[r²SCAN ΔSCF on r²SCAN+rVV10 geometries] bare Co(0001), surface Co atom (bonded to 9 Co, and to O and C of the adsorbate; level with the adsorbate-free surface's top heavy atom; one of 2 alike) beside reacted Mo(CO)6 (split into C5MoO5 (on Co) and CO (on Co)), coverage 1.19 per nm² (remark: its lab check passed, but had no case like this; its calibration, in a metal, may not carry over; other products may be lower; about the mean of a spin-split line): Co 2p3/2 core-electron binding energy (CEBE) from EF on a scale anchored to one measured line = 778.30 eV
[r²SCAN ΔSCF on r²SCAN+rVV10 geometries] bare CoSi2(111), ending in a Si-Co-Si trilayer, surface Co atom (bonded to 7 Si, and to Ta of the adsorbate; 0.3 Å below the adsorbate-free surface's top heavy atom) beside intact adsorbed TaCl5, coverage 0.91 per nm² (remark: its lab check passed, but had no case like this; its calibration, in a metal, may not carry over; at best metastable, as a reacted form is lower): Co 2p3/2 core-electron binding energy (CEBE) from EF on a scale anchored to one measured line = 778.76 eV